formula	symmetry	method	remark	E_form [eV/atom]
BaAgInP2	No. 12	r²SCAN	-	-0.60
TiVN	No. 14	MS-B86bl	doubtful: it includes the strain energy of another functional's geometry	-1.06